First-principles data

| compound | space group | system | theory | result |
|---|---|---|---|---|
| Pd2LaSb2 (100) | P4/nmm | 4.7 Å film | DFT (PBE) | mean NN distance 2.751 angstrom; slab thickness d between the centres of the outermost atoms 3.124 angstrom; shortest interatomic contact 2.701 angstrom |
| ZrO2 | P42/nmc | (100) surface, 9.0 Å film | r2SCAN meta-GGA | mean NN distance 2.058 angstrom; slab thickness d between the centres of the outermost atoms 7.326 angstrom; shortest interatomic contact 2.014 angstrom |
| InGaAsSb | Pmm2 | (100) surface, 6.6 Å film | DFT (PBE) | mean NN distance 2.645 angstrom; slab thickness d between the centres of the outermost atoms 5.236 angstrom; shortest interatomic contact 2.506 angstrom |
| ordered Sc0.5In0.5N (110) | P4/mmm | 9.2 Å film | DFT (PBE) | mean NN distance 2.231 angstrom; slab thickness d between the centres of the outermost atoms 7.008 angstrom; shortest interatomic contact 2.152 angstrom |
| Al2YSi2 (11-20) | P-3m1 | 6.3 Å film | DFT (PBEsol) | mean NN distance 2.565 angstrom; slab thickness d between the centres of the outermost atoms 4.492 angstrom; shortest interatomic contact 2.479 angstrom |
| NbTiN2 (001) | I4_1/amd | 6.4 Å film | DFT (PBEsol) | mean NN distance 2.069 angstrom; slab thickness d between the centres of the outermost atoms 4.541 angstrom; shortest interatomic contact 1.949 angstrom |
| MgZn2O3 | Cmc21 | (100) surface, 4.9 Å film | DFT (PBEsol) | mean NN distance 1.892 angstrom; slab thickness d between the centres of the outermost atoms 3.218 angstrom; shortest interatomic contact 1.862 angstrom |
| zinc-blende InP | F-43m | (110) surface, 8.3 Å film | DFT (PBEsol) | mean NN distance 2.520 angstrom; slab thickness d between the centres of the outermost atoms 6.731 angstrom; shortest interatomic contact 2.509 angstrom |
| cubic ZnS (110) | - | 11.6 Å film | r2SCAN meta-GGA | mean NN distance 2.289 angstrom; slab thickness d between the centres of the outermost atoms 9.787 angstrom; shortest interatomic contact 2.252 angstrom |
| half-Heusler PtYSb (110) | - | 11.5 Å film | r2SCAN meta-GGA | mean NN distance 2.772 angstrom; slab thickness d between the centres of the outermost atoms 9.580 angstrom; shortest interatomic contact 2.679 angstrom |
| Sc4YN5 (100) | C2/m | 18.6 Å film | DFT (PBEsol) | mean NN distance 2.161 angstrom; slab thickness d between the centres of the outermost atoms 17.15 angstrom; shortest interatomic contact 2.007 angstrom |
| FeAl | - | (110) film, about 8 Å thick, with Ti for the outermost Al | DFT (PBEsol) | mean NN distance 2.464 angstrom; vertical distance between the top and bottom atoms 6.159 angstrom; nearest-neighbor distance between a substituted site and the rest of the film 2.462 angstrom |
| MnP-type PdGe (010) | Pnma | 5.4 Å film | DFT (PBE) | mean NN distance 2.491 angstrom; slab thickness d between the centres of the outermost atoms 3.401 angstrom; shortest interatomic contact 2.489 angstrom |
| ordered ZnS0.75Se0.25 (010) | Cm | 3.8 Å film | DFT (PBEsol) | mean NN distance 2.255 angstrom; slab thickness d between the centres of the outermost atoms 2.670 angstrom; shortest interatomic contact 2.237 angstrom |
| α-MoSi2 | I4/mmm | (001) surface, 3.9 Å film | DFT (PBEsol) | mean NN distance 2.479 angstrom; slab thickness d between the centres of the outermost atoms 2.436 angstrom; shortest interatomic contact 2.436 angstrom |
| ZrLa2BaO6 (001) | P2_1/c | 12.0 Å film | DFT (PBEsol) | mean NN distance 2.148 angstrom; slab thickness d between the centres of the outermost atoms 10.59 angstrom; shortest interatomic contact 1.971 angstrom |